When EuPb [P4/mmm, #123] is calculated with GGA-PBE, the ΔH_f is -0.58 eV atom⁻¹.
When GdCu4Al [Cmmm, #65] is calculated with r²SCAN, the ΔH_f is -0.31 eV atom⁻¹.